First-principles data

[GGA-PBEsol] Cu (No. 225), Sn impurity on the (111) surface, unreconstructed (557) slab with close-packed, square-faceted steps and 12.4 Å terraces, Sn embedded in the outermost layer on central terrace Cu sites at 7.6 Å intervals parallel to the step: height relative to the unrelaxed terrace = 0.52 angstrom, nearest Sn–Cu separation = 2.62 angstrom